Task: estimate the r²SCAN result for monoclinic Al<sub>6</sub>NAsSb<sub>4</sub> (C2).
Answer: a-axis length 5.783 Å, b lattice parameter 17.16 Å and c-axis length 5.794 Å

Q: What does r2SCAN+SOC give for Rh on the Mo site in D019 MoIr<sub>3</sub> (site fraction 1/6)?
A: The substitutional energy is 1.69 eV.

Q: What does r2SCAN+D3(BJ) give for As on the S site (4-fold site) in orthorhombic BiSbOS<sub>2</sub> (Cmme) (site fraction 1/12) (remark: doubtful)?
A: The substitutional energy is 1.16 eV.

Task: estimate the TM result for Fe on the Pd site (site 3 of 4) in tetragonal Pd<sub>9</sub>NiIn<sub>2</sub> (P4/mmm) (site fraction 1/18).
Answer: density of electronic states g(E) within roughly 0.4 eV on either side of the Fermi level 0.896 states/eV per atom and largest local magnetic moment (spin contribution) 3.030 Bohr magnetons

Q: What does mBEEF give for Fe substituting for Mn in stannite-type CuMn2InSe4 (I-42m) (1 in 8)?
A: The net spin magnetic moment per cell is 1 Bohr magnetons and the largest local magnetic moment (spin contribution) is 4.368 Bohr magnetons.

Task: estimate the r2SCAN+D3(BJ)-ATM+SOC result for the (11-20) surface of BaCaIrGa (R3m) (6.5 Å film) (remark: doubtful: it includes the strain energy of another functional's geometry).
Answer: specific surface energy 0.80 J m-2

Q: What does GGA-PBEsol give for C substituting for O (site 3 of 4) in La4Al3O10 (I4/mmm) (10% C)?
A: The density of electronic states g(E) within roughly 0.4 eV on either side of the Fermi level is 0.175 states/eV per atom.

Q: What does r2SCAN+SOC give for the (11-20) surface of Zr2GaC (R3m) (8.2 Å film)?
A: The vacuum work function is 2.75 eV.

Q: What does HSE give for the (110) surface of cubic CaTcF<sub>6</sub> (Fm-3m) (8.8 Å thick film)?
A: The density of electronic states g(E) within roughly 0.2 eV on either side of the Fermi level is 0.654 states/eV per atom.

Q: What does PET-OMat-S (machine-learned potential) give for Pt substituting for Ni in Sc3NiAu2 (P4/mmm) (1 in 4)?
A: The substitutional energy is -1.50 eV.

Q: What does HISS give for Sb substituting for Te (4-fold site) in Tl2SnTe5 (Fmmm) (1 in 20)?
A: The net spin magnetic moment per cell is 1 Bohr magnetons and the largest local magnetic moment (spin contribution) is 0.384 Bohr magnetons.

Q: What does BEEF-vdW give for the (010) surface of Tl3SeF (P21/m) (8.5 Å film)?
A: The valence band maximum below the vacuum level is 4.55 eV.

Task: estimate the HSE result for the (10-10) surface of hexagonal YPt<sub>2</sub>Ge (P6<sub>3</sub>/mmc) (15.0 Å thick film) (remark: doubtful: it includes the strain energy of another functional's geometry).
Answer: specific surface energy 1.80 J m-2

Task: estimate the r²SCAN result for Cd substituting for Mg in MgPd4In3 (I4/mmm) (1 in 4).
Answer: density of electronic states g(E) within roughly 0.4 eV on either side of the Fermi level 0.326 states/eV per atom

Task: estimate the HISS result for the (010) surface of orthorhombic strontium iodide (Pbca) (22.7 Å thick film).
Answer: valence band maximum below the vacuum level 7.50 eV

Task: estimate the DFT-LDA result for As on the Te site (site 1 of 2) in triclinic ordered SnS<sub>1.5</sub>Te<sub>0.5</sub> (P1) (site fraction 1/4).
Answer: density of electronic states g(E) within roughly 0.4 eV on either side of the Fermi level 0.174 states/eV per atom

Task: estimate the rVV10 result for the neutral Ta vacancy in monoclinic FeTa<sub>2</sub>S<sub>6</sub> (C2/m) (27-site supercell).
Answer: density of electronic states g(E) within roughly 0.4 eV on either side of the Fermi level 0.362 states/eV per atom, degree of spin polarisation around E<sub>F</sub> -44.41 %, net spin magnetic moment per cell 6.903 Bohr magnetons and largest local magnetic moment (spin contribution) 2.127 Bohr magnetons

Q: What does GGA-PBEsol give for tetragonal Ca<sub>4</sub>YIn<sub>5</sub> (P4/mmm)?
A: The density of electronic states g(E) within roughly 0.2 eV on either side of the Fermi level is 0.483 states/eV per atom, the Hill-averaged shear modulus G<sub>H</sub> is 22.91 GPa, the Young's modulus (Voigt–Reuss–Hill average) is 58.32 GPa, the elastic modulus C<sub>11</sub> is 53.43 GPa, the elastic modulus C<sub>12</sub> is 41.43 GPa and the elastic modulus C<sub>13</sub> is 33.90 GPa.

Q: What does DFT-LDA give for a (001)-oriented film of aluminum (≈12 Å thick, Al → Ni substitution at the outermost Al sites)?
A: The vacuum work function is 4.80 eV.

Q: What does DFT-LDA give for monoclinic Rb<sub>4</sub>ZnCdPbSn (Cm) (remark: doubtful: the gap is so narrow that the bands may be inverted)?
A: The CBM effective mass is 0.30 m_e.

Q: What does r²SCAN give for the neutral Cu vacancy (site 1 of 3) in tetragonal Mg<sub>4</sub>RhCu<sub>3</sub> (P4/mmm) (32-atom supercell, elemental reference states)?
A: The defect formation enthalpy ΔH<sub>f</sub> is 0.40 eV.

Q: What does GGA-PBEsol give for the neutral Mo self-interstitial in tetragonal SrMo<sub>2</sub>Si<sub>2</sub>C (P4/mmm) (24-site supercell)?
A: The density of electronic states g(E) within roughly 0.4 eV on either side of the Fermi level is 0.494 states/eV per atom.

Task: estimate the GGA-PBEsol result for the (10-10) surface of hexagonal Mn<sub>3</sub>Fe (P6<sub>3</sub>/mmc) (12.7 Å thick film) (remark: doubtful).
Answer: vacuum work function 4.74 eV

Task: estimate the GGA-PBEsol result for O on the N site (4-fold site) in monoclinic Li<sub>4</sub>Ca<sub>3</sub>Si<sub>2</sub>N<sub>6</sub> (C2/m) (site fraction 1/12).
Answer: theoretical largest energy gap near the Fermi level 2.256 eV and theoretical electronic gap between occupied and empty levels 0.000 eV

Q: What does SevenNet-0 (machine-learned potential) give for hexagonal Ni<sub>3</sub>GeSi (P-6m2)?
A: The lowest q = 0 optical phonon frequency ν<sub>opt</sub> (minus sign if imaginary) is 90.26 1/cm.

Task: estimate the PET-MAD-S 1.6+D3(BJ) (machine-learned potential) result for monoclinic SrCa<sub>5</sub>S<sub>6</sub> (C2/m).
Answer: formation energy -2.57 eV atom⁻¹

Q: What does vdW-DF-C09 give for the neutral P vacancy (site 1 of 4) in trigonal Al<sub>3</sub>NP<sub>2</sub> (P3m1) (48-site supercell) (remark: doubtful)?
A: The net spin magnetic moment per cell is 0.416 Bohr magnetons and the largest local magnetic moment (spin contribution) is 0.051 Bohr magnetons.

Task: estimate the HSE result for the neutral La vacancy in tetragonal LaRu<sub>2</sub>In<sub>2</sub>B (P4/mmm) (24-atom supercell, elemental reference states) (remark: doubtful: it includes the strain energy of another functional's geometry).
Answer: defect formation enthalpy ΔH<sub>f</sub> 3.43 eV

Task: estimate the PET-OMAD-S (machine-learned potential) result for the neutral Zn vacancy (site 1 of 3) in tetragonal Sr<sub>2</sub>Zn<sub>4</sub>AlGe<sub>3</sub> (P-4m2) (30-atom supercell, elemental reference states).
Answer: defect formation enthalpy ΔH<sub>f</sub> 0.94 eV

Q: What does PET-OMat-S (machine-learned potential) give for the neutral Ag vacancy (site 1 of 5) in tetragonal Ag<sub>14</sub>InSn (P4/mmm) (32-atom supercell, elemental reference states)?
A: The defect formation enthalpy ΔH<sub>f</sub> is 0.78 eV.

Task: estimate the HSE result for a 2D sheet of W<sub>2</sub>Mo<sub>3</sub>S<sub>2</sub>Se<sub>8</sub>.
Answer: valence band maximum below the vacuum level 5.69 eV

Experimentally, bulk ZnSe (cubic, F-43m) has a band gap of 2.67 eV (300 K).
Task: estimate the GGA-PBEsol result for the (010) surface of orthorhombic zinc selenide (Pmmn) (12.3 Å thick film).
Answer: theoretical electronic band gap 1.63 eV